Simulation summary

According to GGA-PBEsol, monoclinic VTi5C6 in C2/m has an electronic density of states near the Fermi level (within about 0.4 eV) of 0.259 states/eV per atom.